Simulation summary

We ran r2SCAN on the (0001) NbRu$_3$ surface in No. 194 (slab thickness = 6.5 Å) and found that its work function is 4.56 eV.
We ran r2SCAN on mercury-site thallium in HgGaAlS$_3$Se in No. 1 (site fraction 1/5) and found that its lattice constant a is 5.688 Å, its lattice constant b is 5.756 Å, its lattice constant c is 6.480 Å, its mean distance from the doped site to its 4 nearest neighbours is 2.778 Å and its change in volume per atom is 1.827 %.
When Hg5S2Se2Te in I-4m2 is calculated with PET-MAD-S 1.6 (machine-learned potential), the volume is 29.3 Å³ per atom.
When the (100) surface of FeIr2Ni in I-4m2 (5.5 Å film) is calculated with HSE06 (remark: doubtful: it includes the strain energy of another functional's geometry), the surface energy is 2.50 J/m².
We ran SOGGA on a neutral interstitial carbon atom in ordered ScSe$_{0.5}$S$_{0.5}$ in No. 160 (periodic cell with 52 atoms) (remark: doubtful: the average over energy may be far from the value at the Fermi level itself, and can even change the other way) and found that its density of states within about 0.4 eV of the Fermi level is 0.333 states/eV per atom.
We ran r2SCAN on gold-site copper (8-fold site) in Ba$_3$Au$_8$Sn$_3$ in No. 12 (4.17% Cu-doped) and found that its density of states within about 0.4 eV of the Fermi level is 0.396 states/eV per atom.
We ran r2SCAN+D3(BJ) on Al substituting for Ga (site 2 of 3) in In2Ga5Sb7 in I-4m2 (1 in 10) (remark: doubtful: it includes the strain energy of another functional's geometry) and found that its substitution energy is -0.03 eV.
When a (110) thin film of TiTaMoIr (thickness ~9 Å, Co replacing the outermost Ir atoms) is calculated with PBEsol, the work function is 4.56 eV.